DFT results

Within LAK, Al2Ru3Sc [#164] (remark: doubtful: it includes the strain energy of another functional's geometry) is found to have a mixing enthalpy with respect to Pm-3m ScRu and Pm-3m AlRu of 10.00 meV atom⁻¹.